DFT results

formula & functional & formation energy per atom [eV/atom] & experiment \\
\hline
manganese orthosilicate olivine & r2SCAN+U+rVV10 & -2.52 & formation enthalpy -1730.5 kJ/mol, or -2.5622 eV/atom (298 K) \\